Computed values

compound  space group  method  remark  ΔE vs. Cm order [meV atom⁻¹]
AlGaAs2  Pmn21  RPBE+D3  doubtful: it includes the strain energy of another functional's geometry  -0.286